DFT results

[TPSS] Al7Co4NiPt2 in Pm (remark: doubtful: it includes the strain energy of another functional's geometry): formation energy from the elements = -0.70 eV per atom